DFT results

Compound  System  Method  Remark  Result
a-In–Ga–Zn–O with cation ratio In:Ga:Zn = 1:3:2  Zn atom (bonded to 4 O; to 5 O without the defect; 3.35 Å from the defect) at an O vacancy holding two H (charge 0; as two H on metals; the missing O was bonded to 2 Ga and 2 Zn; nearest metals Zn at 1.9 Å, Ga at 2.0 Å, Ga at 2.1 Å, Zn at 2.4 Å and Zn at 3.4 Å)  r²SCAN  such values missed their lab check; a learned potential made the glass; the sign means little, as η is near 1  nuclear quadrupole coupling constant C_Q of ⁶⁷Zn -7.1 MHz; η (EFG) 0.90
amorphous ternary oxide containing gallium and zinc in a mole ratio of 1 to 2  Zn atom (bonded to 5 O; 3.61 Å from the defect) at an O vacancy (charge 0; the missing O was bonded to 1 Ga and 2 Zn; nearest metals Ga at 1.5 Å, Zn at 1.5 Å, Zn at 2.1 Å, Ga at 3.2 Å and Zn at 3.4 Å)  LAK on r2SCAN geometries  such values missed their lab check; a learned potential made the glass  nuclear quadrupole coupling constant C_Q of ⁶⁷Zn 13.0 MHz
a-In–Ga–Zn–O with cation ratio In:Ga:Zn = 1:1:2  Zn atom (neighbours O at 1.88, 2.06 and 2.07 Å; H at 1.61 Å; nearest metal Zn at 2.76 Å; 1.61 Å from the defect) at an O vacancy holding two H (charge 0; as two H on metals; the missing O was bonded to 1 In, 1 Ga and 2 Zn; nearest metals In at 2.1 Å, Zn at 2.1 Å, Zn at 2.1 Å, Ga at 2.5 Å and Zn at 3.4 Å)  LAK on r2SCAN geometries  such values missed their lab check; a learned potential made the glass  nuclear quadrupole coupling constant C_Q of ⁶⁷Zn 24.7 MHz; η (EFG) 0.85
amorphous Ga-Zn oxide (Ga:Zn = 1:5)  Zn atom (bonded to 4 O; 3.85 Å from the defect) at an O vacancy (charge +2; the missing O was bonded to 2 Ga and 1 Zn; nearest metals Ga at 1.9 Å, Zn at 2.2 Å, Zn at 3.3 Å, Zn at 3.5 Å and Zn at 3.5 Å)  HSE06 on r2SCAN geometries  such values missed their lab check; a learned potential made the glass; includes a lasting rearrangement of the glass  nuclear quadrupole coupling constant C_Q of ⁶⁷Zn 30.5 MHz
a-In–Ga–Zn–O with cation ratio In:Ga:Zn = 2:1:3  Zn atom (bonded to 5 O; 3.37 Å from the defect) at an O vacancy holding one H (charge +1; as H on metal; the missing O was bonded to 1 In, 1 Ga and 2 Zn; nearest metals Zn at 1.8 Å, Zn at 1.9 Å, In at 2.2 Å, Ga at 2.3 Å and Zn at 3.4 Å)  LAK on r2SCAN geometries  such values missed their lab check; a learned potential made the glass  nuclear quadrupole coupling constant C_Q of ⁶⁷Zn -20.4 MHz
amorphous ternary oxide containing indium and zinc in a mole ratio of 1 to 3  Zn atom (bonded to 5 O; 3.70 Å from the defect) at an O vacancy with one H 3.9 Å away (charge -1; as H on metal; the missing O was bonded to 1 In and 3 Zn; the metals nearest to the vacant site are Zn at 1.5 Å, Zn at 1.7 Å, Zn at 1.8 Å, Zn at 2.6 Å and Zn at 2.9 Å)  r²SCAN  such values missed their lab check; a learned potential made the glass; metals trap two of the electrons, and in HSE06 such forms are almost never as stable as charge +1  nuclear quadrupole coupling constant C_Q of ⁶⁷Zn 18.0 MHz; η (EFG) 0.64
amorphous ternary oxide containing indium and zinc in a mole ratio of 1 to 2  Zn atom (bonded to 4 O; 3.14 Å from the defect) at an O vacancy holding one H (charge +1; as H on metal; the missing O was bonded to 4 Zn; nearest metals Zn at 1.9 Å, Zn at 1.9 Å, Zn at 2.4 Å, Zn at 3.1 Å and Zn at 3.2 Å)  LAK on r2SCAN geometries  such values missed their lab check; a learned potential made the glass  nuclear quadrupole coupling constant C_Q of ⁶⁷Zn 20.0 MHz
a-In–Ga–Zn–O with cation ratio In:Ga:Zn = 2:1:2  Zn atom (bonded to 4 O at 1.86 to 2.02 Å), non-defective cell, melt-quench realization 6  r²SCAN  such values missed their lab check; a learned potential made the glass  nuclear quadrupole coupling constant C_Q of ⁶⁷Zn -23.0 MHz; η (EFG) 0.55
a-In–Ga–Zn–O with cation ratio In:Ga:Zn = 1:3:6  Zn atom (bonded to 4 O at 1.93 to 2.05 Å), non-defective cell, melt-quench realization 5  r²SCAN  such values missed their lab check; a learned potential made the glass  nuclear quadrupole coupling constant C_Q of ⁶⁷Zn -16.2 MHz; η (EFG) 0.69
a-In–Ga–Zn–O with cation ratio In:Ga:Zn = 5:1:6  Zn atom (bonded to 4 O at 1.93 to 2.00 Å), non-defective cell, melt-quench realization 5  r²SCAN  such values missed their lab check; a learned potential made the glass  nuclear quadrupole coupling constant C_Q of ⁶⁷Zn 9.6 MHz; η (EFG) 0.33
amorphous ternary oxide containing indium and zinc in a mole ratio of 1 to 5  Zn atom (bonded to 4 O; 3.30 Å from the defect) at interstitial H (charge -1; as H on metal; nearest metals Zn at 1.6 Å, Zn at 1.9 Å, Zn at 2.1 Å, Zn at 3.0 Å and Zn at 3.1 Å)  r²SCAN  such values missed their lab check; a learned potential made the glass; usually not the lowest form at this charge  nuclear quadrupole coupling constant C_Q of ⁶⁷Zn -21.5 MHz; η (EFG) 0.42
amorphous ternary oxide containing gallium and zinc in a mole ratio of 1 to 1  Zn atom (bonded to 5 O; 2.46 Å from the defect) at interstitial H (charge -1; as a hydroxyl; nearest metals Zn at 2.2 Å, Ga at 2.5 Å, Zn at 2.5 Å, Zn at 2.7 Å and Ga at 3.0 Å)  HSE06 on r2SCAN geometries  such values missed their lab check; a learned potential made the glass; metals trap two of the electrons  nuclear quadrupole coupling constant C_Q of ⁶⁷Zn 12.4 MHz
amorphous In-Ga-Zn oxide (In:Ga:Zn = 1:1:4)  Zn atom (with a share of the trapped electrons; neighbours O at 2.01, 2.05 and 2.08 Å; nearest metal Zn at 2.44 Å; 4.5 Å from the defect) at interstitial H (charge -1; as a hydroxyl; nearest metals Zn at 2.3 Å, Zn at 2.5 Å, Zn at 2.5 Å, Zn at 2.6 Å and Zn at 2.9 Å)  LAK on r2SCAN geometries  such values missed their lab check; a learned potential made the glass; metals trap two of the electrons, and in HSE06 such forms are almost never as stable as charge +1; includes a lasting rearrangement of the glass  nuclear quadrupole coupling constant C_Q of ⁶⁷Zn 15.5 MHz; η (EFG) 0.60
amorphous In-Zn oxide (In:Zn = 1:1)  Zn atom (bonded to 4 O; 3.05 Å from the defect) (the higher in coupling of 2 such) at interstitial H (charge +1; as a hydroxyl; nearest metals In at 2.6 Å, In at 2.7 Å, In at 2.8 Å, Zn at 3.0 Å and In at 3.1 Å)  LAK on r2SCAN geometries  such values missed their lab check; a learned potential made the glass  nuclear quadrupole coupling constant C_Q of ⁶⁷Zn 21.4 MHz
amorphous ternary oxide containing gallium and zinc in a mole ratio of 2 to 1  Zn atom (bonded to 4 O at 1.93 to 2.05 Å), non-defective cell, melt-quench realization 4  r²SCAN  such values missed their lab check; a learned potential made the glass  nuclear quadrupole coupling constant C_Q of ⁶⁷Zn 17.1 MHz; η (EFG) 0.27
a-In–Ga–Zn–O with cation ratio In:Ga:Zn = 3:2:1  Zn atom (bonded to 4 O; to 5 O without the defect; 3.54 Å from the defect) at interstitial H (charge -1; as H on metal; nearest metals Zn at 1.6 Å, In at 1.9 Å, In at 2.8 Å, Ga at 3.1 Å and In at 3.4 Å)  LAK on r2SCAN geometries  such values missed their lab check; a learned potential made the glass; usually not the lowest form at this charge; includes a lasting rearrangement of the glass  nuclear quadrupole coupling constant C_Q of ⁶⁷Zn 20.5 MHz
a-In–Ga–Zn–O with cation ratio In:Ga:Zn = 1:2:1  Zn atom (bonded to 5 O; to 4 O without the defect; 2.87 Å from the defect) at interstitial H (charge +1; as a hydroxyl; nearest metals Ga at 2.4 Å, Ga at 2.5 Å, Zn at 2.9 Å, In at 3.1 Å and Ga at 3.2 Å)  HSE06 on r2SCAN geometries  such values missed their lab check; a learned potential made the glass  nuclear quadrupole coupling constant C_Q of ⁶⁷Zn 16.4 MHz
amorphous In-Ga-Zn oxide (In:Ga:Zn = 3:1:1)  Zn atom (bonded to 4 O; 3.46 Å from the defect) at an O vacancy (charge 0; the missing O was bonded to 2 In and 1 Ga; nearest metals In at 1.6 Å, Ga at 1.7 Å, In at 2.2 Å, In at 3.1 Å and Zn at 3.5 Å)  HSE06 on r2SCAN geometries  such values missed their lab check; a learned potential made the glass  nuclear quadrupole coupling constant C_Q of ⁶⁷Zn 23.3 MHz